Computed values

With r²SCAN, we obtain for Sb solute atom at the [001] symmetric tilt Σ5 (210) grain boundary in face-centred cubic Cu (substitutional at a Cu site 1.7 Å from the GB plane, one solute per 0.86 nm²) (remark: this method missed its lab check) a solute segregation energy, referenced to a substitutional site in bulk Cu (negative values favour segregation) of -0.55 eV.